Hf₂CSn MAX phase, Sb_Sn, 1/8 substitution by GGA-PBEsol => ΔE_sub 0.2 eV